First-principles data

- ScZrSn in P6<sub>3</sub>/mmc, No. 194, (21-30) facet: DFT-r2SCAN specific surface energy 1.34 J/m²
- calcium metagermanate (CaGeO<sub>3</sub>) in I4<sub>1</sub>/a, No. 88, (100) facet: DFT-r2SCAN specific surface energy 2.01 J/m²
- In<sub>2</sub>GeSe<sub>4</sub> in C2/m, No. 12, (40-1) facet: r2SCAN+rVV10 specific surface energy 0.36 J/m²
- Sr<sub>2</sub>LaSbO<sub>6</sub> in P2<sub>1</sub>/c, No. 14, (10-1) facet: DFT-r2SCAN specific surface energy 1.06 J/m²
- Fe<sub>3</sub>Ni<sub>13</sub> in Im-3m, No. 229, (100) facet: DFT-r2SCAN specific surface energy 2.58 J/m²
- La<sub>3</sub>AuO in Pnma, No. 62, (301) facet: DFT-r2SCAN specific surface energy 0.95 J/m²
- Ag2HgSiTeSe3 in Cm, (11-1) surface: r2SCAN+rVV10 (remark: perhaps lowered by a distortion) specific surface energy 0.39 J/m²
- Ta<sub>4</sub>CN<sub>3</sub> in Pm-3m, No. 221, (310) facet: DFT-r2SCAN (remark: perhaps lowered by a distortion) specific surface energy 1.65 J/m²
- Ca<sub>35</sub>PdN<sub>12</sub>Te<sub>18</sub> in P1, No. 1, (2-10) facet: DFT-r2SCAN specific surface energy 0.60 J/m²
- Ti<sub>4</sub>N in C2/m, No. 12, (20-1) facet: DFT-r2SCAN specific surface energy 2.10 J/m²
- Rh<sub>2</sub>AuSn<sub>4</sub> in R-3m, No. 166, (10-11) facet: DFT-r2SCAN specific surface energy 0.89 J/m²
- HfTa<sub>2</sub>Te<sub>6</sub> in P-31m, No. 162, (0001) facet: r2SCAN+D4 specific surface energy 0.15 J/m²
- L21 Fe<sub>2</sub>MnGe, (110) facet: DFT-r2SCAN specific surface energy 1.63 J/m²
- AgZn2InPo4 in I-42m, (110) surface: DFT-r2SCAN specific surface energy 0.24 J/m²
- lead molybdenum sulfide (PbMo<sub>6</sub>S<sub>8</sub>) in R-3, No. 148, (11-20) facet: DFT-r2SCAN specific surface energy 0.50 J/m²
- Ti<sub>6</sub>AlSb in Pm-3, No. 200, (211) facet: DFT-PBEsol specific surface energy 1.87 J/m²
- Co<sub>7</sub>Ge<sub>8</sub>NbTe<sub>8</sub> in P1, No. 1, (012) facet, spin polarisation off: DFT-r2SCAN (remark: may be polar) specific surface energy 0.86 J/m²
- CsCl-type YAg, (111) facet: DFT-r2SCAN specific surface energy 1.18 J/m²
- Y15FeO16(O2)8 in Cm, (20-1) surface: DFT-r2SCAN specific surface energy 1.00 J/m²
- Hf<sub>2</sub>ZrSi<sub>2</sub> in P4/mbm, No. 127, (210) facet: DFT-r2SCAN specific surface energy 2.32 J/m²
- Sc<sub>3</sub>CuAl<sub>3</sub>Si<sub>2</sub> in P-62m, No. 189, (11-20) facet: DFT-r2SCAN specific surface energy 1.46 J/m²
- Pt<sub>6</sub>ZnIn in P4/mmm, No. 123, (001) facet: DFT-r2SCAN specific surface energy 1.59 J/m²
- Ti<sub>3</sub>VMo in P2<sub>1</sub>/m, No. 11, (10-2) facet: DFT-r2SCAN specific surface energy 2.40 J/m²
- TiNiRh2 in P4/mmm, (101) surface: DFT-r2SCAN specific surface energy 2.51 J/m²